{"compound": "Ruddlesden–Popper Na2La2Ti3O10", "system": "+3% biaxial strain in the (001) plane", "method": "DFT (PBEsol)", "electron band mass [mₑ]": 0.63}
{"compound": "ordered Na0.4Li0.6F", "space_group": "I4/mmm", "method": "r2SCAN meta-GGA", "electron band mass [mₑ]": 0.80}
{"compound": "ordered Al0.25Ga0.75N", "space_group": "P3m1", "system": "-0.75% uniaxial strain along [11-20]", "method": "DFT (PBE)", "electron band mass [mₑ]": 0.21}
{"compound": "Mg2NCl", "space_group": "R-3m", "system": "+3% shear strain between [11-20] and [1-100]", "method": "DFT (PBEsol)", "electron band mass [mₑ]": 0.24}
{"compound": "Zr2SiGeO8", "space_group": "Imm2", "method": "DFT (PBEsol)", "electron band mass [mₑ]": 0.49}
{"compound": "In2GeSiO7", "space_group": "Cm", "method": "DFT (PBE)", "electron band mass [mₑ]": 0.27}
{"compound": "barium hafnium titanium oxide Ba3HfTi2O9", "space_group": "Pmm2", "system": "+0.8% uniaxial strain along [010]", "method": "DFT (PBEsol)", "electron band mass [mₑ]": 0.73}
{"compound": "LaSi2NbO8", "space_group": "I-4m2", "system": "+2.4% biaxial strain in the (100) plane", "method": "DFT (PBEsol)", "remark": "doubtful: the k-points may have missed a band edge, or a crossing of bands", "electron band mass [mₑ]": 2.64}
{"compound": "InSc4N5", "space_group": "R3m", "method": "DFT (PBE)", "electron band mass [mₑ]": 0.34}
{"compound": "BePbF4", "space_group": "Pnma", "system": "at 2 GPa", "method": "DFT-LDA", "electron band mass [mₑ]": 0.75}
{"compound": "germanium monoselenide", "system": "two-dimensional structure, +1.5% biaxial strain in its plane", "method": "r2SCAN+rVV10", "electron band mass [mₑ]": 0.20}
{"compound": "strontium calcium hafnium oxide SrCaHf2O6", "space_group": "Fm-3m", "system": "on the lattice of SrCaTi2O6", "method": "DFT (PBEsol)", "electron band mass [mₑ]": 0.42}
{"compound": "BaSr2TiCrO8", "space_group": "R3m", "method": "DFT (PBEsol)", "remark": "doubtful", "electron band mass [mₑ]": 5.66}
{"compound": "cesium thallium trichloride", "space_group": "Fm-3m", "method": "DFT (PBEsol)", "electron band mass [mₑ]": 0.26}
{"compound": "scheelite hafnium germanate", "method": "revPBE", "remark": "doubtful", "electron band mass [mₑ]": 0.45}
{"compound": "W2Mo2S5Se3", "space_group": "Pm", "method": "PBE+D3(BJ)", "electron band mass [mₑ]": 0.63}
{"compound": "Li2CdGeO4", "space_group": "C2/m", "method": "PBE+D3(BJ)", "electron band mass [mₑ]": 0.35}
{"compound": "Mg3CdN2I2", "space_group": "Cmm2", "method": "r2SCAN meta-GGA", "electron band mass [mₑ]": 0.27}
{"compound": "GeSi6", "space_group": "R3m", "system": "+2% biaxial strain in the (0001) plane, other dimensions held", "method": "DFT (PBEsol)", "electron band mass [mₑ]": 0.27}
{"compound": "orthorhombic lanthanum dititanate", "space_group": "Cmc2_1", "system": "-0.75% biaxial strain in the (001) plane", "method": "rev-vdW-DF2", "electron band mass [mₑ]": 1.68}
{"compound": "yttrium tantalum niobium oxide Y2TaNbO8", "space_group": "C222", "system": "+2.4% uniaxial strain along [001], other dimensions held", "method": "DFT (PBE)", "remark": "doubtful", "electron band mass [mₑ]": 0.51}
{"compound": "calcium orthoplumbate", "space_group": "Pbam", "method": "RPBE", "electron band mass [mₑ]": 0.39}
{"compound": "TiSi2O6", "space_group": "C2", "system": "+1% biaxial strain in the (100) plane", "method": "r2SCAN meta-GGA", "remark": "doubtful", "electron band mass [mₑ]": 5.58}
{"compound": "PbZnSeTe", "space_group": "P3m1", "method": "DFT (PBE)", "electron band mass [mₑ]": 0.32}